Computed values

ZrRu3B in Pm-3m was studied in DFT-PBEsol, where its lowest ω_opt(Γ) (< 0 if imaginary) equals 148.3 cm⁻¹. Within HSE06+BSE, SnSH2 in Cm (constrained to the GeSH2 lattice) is found to have a binding energy of the first direct exciton of 0.495 eV and an E_X (lowest bright state) of 2.585 eV. Bi2Mg2Ca in P-3m1 (under an applied pressure of 1 GPa) was studied in WC, where its calculated energy gap equals 0.63 eV. Within PET-OMAD-S (machine-learned potential), Ba2P in Fm-3m is found to have an aggregate compressional wave velocity V_P of 3.493 km/s, a transverse sound velocity v_t of the polycrystalline aggregate of 1.869 km/s and a Debye temperature from elastic constants of 187.8 K. VGeAs in I4mm was studied in PET-OMAD-S (machine-learned potential) (remark: without LO-TO splitting), where its top zone-centre optical mode equals 255 cm⁻¹. BiAu2Ni3 in P-6m2 was studied in revTPSS (remark: doubtful: it includes the strain energy of another functional's geometry), where its formation enthalpy equals 0.15 eV/atom. La2GaSn in Amm2 was studied in DFT-PBEsol (remark: without LO-TO splitting), where its top zone-centre optical mode equals 172 cm⁻¹. iron(IV) fluoride in Cmmm (+1.5% [100] uniaxial strain, lateral dimensions fixed) was studied in DFT-r2SCAN (remark: not the ground state), where its total magnetic moment per atom equals 0.00 μ_B/atom. Within SevenNet-0 (machine-learned potential), AlAgPdHf in F-43m (remark: without LO-TO splitting) is found to have a top zone-centre optical mode of 225 cm⁻¹. CaBa2B2Se6 in C2/m was studied in DFT-r2SCAN (remark: doubtful), where its electron effective mass equals 0.90 m0. W2SeS2Te in Cm (+1% axial strain in the [001] direction) was studied in DFT-HSE06, where its calculated smallest valence-to-conduction band gap at the same k-point equals 0.960 eV. CdThNAs in R-3m (+1.5% axial strain in the [11-20] direction) was studied in DFT-PBEsol, where its E(ε) − E(0) equals 1.765 meV atom⁻¹ and its uniaxial tensile stress (negative in compression) equals 1.865 GPa.